{"compound": "wurtzite-derived BeSiN2", "method": "DFT (PBE)", "bulk elastic modulus [GPa]": 220}
{"compound": "tetragonal BiOBr", "space_group": "P4/nmm, no. 129", "system": "using the r2SCAN-rVV10 relaxed structure", "method": "CAM-B3LYP", "calculated band gap [eV]": 5.76, "lab value": "band gap 2.75 eV (indirect)"}